Computed values

Q: What does r2SCAN meta-GGA give for interstitial H near the interface of a-SiO2 on a-InGaZnO4 (interface model 2) (1.5 Å into the amorphous SiO2 from interface 1, bonded to 1 O at charge +1, bonded to 1 O at charge -1) (remark: one site in one model; includes a wider rearrangement of the stack; the H stays a proton, with its electrons on the stack's own atoms; its depth differs with its charge; the same calculation in HSE06 missed its lab check)?
A: The effective correlation energy U (charge 0) is -1.30 eV.

Q: What does LAK on r2SCAN geometries give for a Ga atom (with a share of the trapped electrons; neighbours O at 1.88, 1.89 and 1.96 Å; nearest metal Zn at 2.46 Å; 2.29 Å from the defect) at interstitial H (charge -1; as a hydroxyl; nearest metals Ga at 2.3 Å, Zn at 2.3 Å, Zn at 2.4 Å, Zn at 2.6 Å and Zn at 2.7 Å) in Ga-Zn-O in the amorphous phase (Ga:Zn at. ratio 1:2) (remark: such values missed their lab check; a learned potential made the glass; metals trap two of the electrons, and in HSE06 such forms are almost never as stable as charge +1; includes a lasting rearrangement of the glass)?
A: The quadrupole coupling C_Q of ⁷¹Ga is -22.0 MHz and the field-gradient asymmetry η is 0.79.

Task: estimate the r2SCAN meta-GGA result for one hydrogen atom introduced into the amorphous TiSi structure (in one cell, at the highest saddle of the easiest endless path, with nearby atoms Si 1.70, Ti 1.80, Ti 1.84 Å away, without zero-point energy) (remark: not checked against measurements; for H in metallic glasses such barriers are mostly above the measured ones; a learned potential made the glass).
Answer: activation energy of permeation (per atom, from H2 gas) 0.65 eV and activation energy of diffusion 1.11 eV

Q: What does r2SCAN+rVV10 give for the reaction Hf(MeCp)2Me(OMe) → Hf(MeCp)2(OMe)* + Me* (Hf(MeCp)2Me(OMe) = methoxo(methyl)bis(methylcyclopentadienyl)hafnium) at a full inhibitor layer of 3-hexyne (bound by hexyne → C6H9* + ½ H2; 3.4 per nm²), less one molecule per cell, on bare tungsten(110) (1.48 nm² cell) (remark: not checked against measurements; from a constrained structure, not a true saddle)?
A: The transition-state energy (relative to the separated reactants) is 1.27 eV, the activation barrier (from the adsorbed state) is 2.24 eV and the shift of the transition-state energy by the inhibitor (inhibited less uninhibited surface, each at its best site) is 4.35 eV.

Task: estimate the DFT-LDA result for rutile TiO2 with 1 Al for Ti and 1 interstitial Li in 16 formula units (lowest arrangement found, stress-free, space group Cm, the ideal rutile cell's axes a ≤ b) (remark: the same calculation in r2SCAN+rVV10 missed its lab check; the rutile cell can't hold a distortion that may lower it; undoped rutile TiO2 comes out much too soft).
Answer: soft-mode frequency along a 134 cm-1, soft-mode frequency along b 88 cm-1, soft-mode frequency along c 102 cm-1, soft-mode share of the ionic permittivity along a 0.22, soft-mode share of the ionic permittivity along b 0.13 and soft-mode share of the ionic permittivity along c 0.20

Task: estimate the LC-ωPBE-D3(BJ)/SMD//B3LYP-D4 result for the aqueous cleavage of the Si-N bond of SiF3-NH2 (a cluster model of silicon nitride) by H3PO4 (3 further explicit waters, etchant at 1 mol/L, associative path) (remark: this method missed its lab check; in ωB97M-V/SMD it lies below a neighboring minimum, so is no barrier from that side).
Answer: Gibbs energy of the second transition state relative to the separated reactants (H transfer, 25 °C) 10.9 kJ/mol

Task: estimate the HSE06 on r2SCAN geometries result for an O atom (neighbours Ga at 1.83 Å (which has 4 O), Zn at 2.11 Å (5 O), In at 2.18 Å (5 O), In at 2.32 Å (5 O); 3.04 Å from the defect) at an O vacancy holding one H (charge -1; as H on metal; the missing O was bonded to 2 In and 1 Zn; nearest metals In at 1.7 Å, In at 2.1 Å, Zn at 2.1 Å, In at 3.4 Å and In at 3.5 Å) in non-crystalline In–Ga–Zn oxide with [In]:[Ga]:[Zn] = 4:2:3 (remark: such values missed their lab check; a learned potential made the glass; metals trap two of the electrons, and in HSE06 such forms are almost never as stable as charge +1).
Answer: quadrupole coupling C_Q of ¹⁷O 3.43 MHz and field-gradient asymmetry η 0.46

Task: estimate the r2SCAN meta-GGA result for a substitutional N impurity (N_C) in cubic diamond (carbon) (charge 0, C3v symmetry, atom: the defect's N, with 3 C as neighbours).
Answer: single-atom (Einstein) wavenumber (stiffest axis, with all other atoms held) 948 cm-1, single-atom (Einstein) wavenumber (middle axis, with all other atoms held) 933 cm-1 and single-atom (Einstein) wavenumber (softest axis, with all other atoms held) 749 cm-1

Q: What does harmonic transition-state theory on RPBE//rev-vdW-DF2 give for the elementary step CH3Br* → CH3* + Br* at the N/Ti-terminated (100) surface of TiN?
A: The log10 of the backward rate constant in s⁻¹ (300 °C, per site at unit coverages) is -3.5 and the log10 of the reaction probability per collision from the gas (300 °C) is -5.5.

Task: estimate the PBEsol on r2SCAN+rVV10 geometries result for a short-circuited Ta(001)/Hf0.5Zr0.5O2(001)/Ta(001) capacitor with the film in the ferroelectric Pca2_1 phase (8 cation planes thick, ordered alloy, bcc Ta strained to fit the film, abrupt single-domain model, polarization counted from cubic fluorite) (remark: the same calculation in HSE06 missed its lab check).
Answer: electron barrier (interface that the polarization points away from) 1.15 eV, electron barrier (interface that the polarization points toward) 0.84 eV, hole barrier (interface that the polarization points away from) 2.88 eV and hole barrier (interface that the polarization points toward) 3.19 eV

Task: estimate the r2SCAN+rVV10 result for one NO molecule in a-SiC:H with 42 at.% H (modeled as Si40C44H60) (at one cell's bottleneck, centred 1.54 Å from the nearest atom of the undisturbed glass, closest contact O to H 1.98 Å, at the transition state) (remark: the glass is a bond-switching model; the search can miss sites where the gas takes an electron or reacts; for the intact gas, which may also react with the glass).
Answer: harmonic wavenumber of the guest with the glass held still (highest mode) 1830 cm-1, harmonic wavenumber of the guest with the glass held still (2nd highest mode) 310 cm-1, harmonic wavenumber of the guest with the glass held still (3rd highest mode) 300 cm-1, harmonic wavenumber of the guest with the glass held still (4th highest mode) 220 cm-1 and harmonic wavenumber of the guest with the glass held still (5th highest mode) 120 cm-1

Q: What does ωB97M-V//ωB97X-D3(BJ) give for the gas-phase dissociative electron attachment e⁻ + ZrCpF2 → ZrCpF + F⁻ (remark: not checked against measurements)?
A: The thermochemical threshold energy at 0 K is 3.42 eV.

Q: What does ωB97X-D3(BJ) give for the prereactive complex (MoOF4 + SiH(OSiH3)3 → MoO(Si(OSiH3)3)F3 + HF, gas phase) (singlet; second reactant: a molecular model of a hydride; surface modeled: silica)?
A: The H-F distance (bond that the reaction forms) is 2.68 Å and the H-F Mayer bond order (bond that the reaction forms) is 0.00.

Q: What does r2SCAN meta-GGA give for one nitrogen atom introduced into the amorphous Ta4N5 structure (in one cell, at the highest saddle of the easiest endless path, with nearby atoms Ta 1.87, Ta 1.93, Ta 2.06 Å away) (remark: a learned potential made the glass)?
A: The Bader charge of N is -1.32 e, the rough partial volume of N is 8.9 Å³ and the largest displacement of a host atom (one of Ta) is 0.42 Å.

Task: estimate the HSE06 hybrid DFT result for P42/nmc-phase HfO2 whose cation sites are 6.25% Sc and whose anion sites are 3.12% F (stress-free, one quasi-random Hf30Sc2O62F2 cell) (remark: not checked against measurements).
Answer: mean optical permittivity 4.37

Q: What does HSE06 hybrid DFT give for Cl at the O position adjacent to an Al vacancy defect (Cl_O–Vac_Al) in α-aluminum(III) oxide (space group R-3c) (charge +1, spin 1/2, about C1 symmetry, nucleus: Al with 6 O at 1.80 to 1.98 Å, 1.92 Å from the atom with the most spin) (remark: the ground state is unsure; the sign means little, as η is near 1)?
A: The quadrupole coupling eQVzz/h of ²⁷Al is 5.60 MHz and the field-gradient asymmetry η is 0.92.